r²SCAN, quasi-harmonic to first order gives NaTi3N4 (sodium titanium nitride) [R-3m, rhombohedral] a coefficient of linear thermal expansion parallel to c at room temperature from DFT with the r2SCAN functional of 11.5 ppm/K. DFT (PBEsol) gives ordered Hf0.5Zr0.5Cr2 [F-43m, cubic] a ρ_calc of 9.14 g cm⁻³, a formation energy with respect to competing phases of 1 meV/atom and a density of states at the Fermi level of 0.58 per eV per atom. r2SCAN meta-GGA predicts that the (10-10) face of Ta5CN4 [P-6m2, hexagonal] has a γ_surf of 3.04 J m⁻². r²SCAN+rVV10 predicts that AuTaWTe5 (gold tantalum tungsten telluride) [P2/m, monoclinic] has an average volume per atom of 27.3 A^3/atom. r²SCAN+rVV10 gives Mn2SiTe4 [I-4, tetragonal] a bulk elastic modulus of 33 GPa. r²SCAN+rVV10 predicts that C13Sb2H2Br6 [P-1, triclinic] has a G-modulus of 15 GPa and a tensile modulus of 38 GPa. r²SCAN+rVV10 gives Bi2TeSe5 [P-1] an average volume per atom of 28.7 A^3/atom. r2SCAN meta-GGA predicts that KNa13LaTcSi4O20 [I-4] has an average volume per atom of 13.3 A^3/atom. r2SCAN meta-GGA predicts that intermetallic Ti6CuGa [Pm-3, cubic] (remark: the magnetic order is undecided) has a net spin moment of 0.07 μB/atom. LDA against the same structure relaxed again gives B2O3-II (compare: structure) an E − E_ref (LDA, ref: lower-energy structure in the trial report) of -63 meV/atom. r2SCAN meta-GGA predicts that Y9Sb7O24 [R3m, rhombohedral] has a G-modulus of 47 GPa and a tensile modulus of 119 GPa. r²SCAN+rVV10 gives BiCuVO6 (bismuth copper vanadium oxide) [P2_1/m, monoclinic] a ΔEf of -1.43 eV atom⁻¹. r2SCAN meta-GGA predicts that intermetallic CaMnSn [P-62m, hexagonal] has a ΔEf of -0.48 eV atom⁻¹. r²SCANh predicts that CsInSiO4 [C2221] has a net spin moment of 0.00 μB/atom. r2SCAN meta-GGA gives ScV6O8 [I-42m] a net spin moment of 0.00 μB/atom. r2SCAN meta-GGA gives KAuO2 (potassium gold oxide) [P2_1/c, monoclinic] a G-modulus of 24 GPa and a tensile modulus of 64 GPa.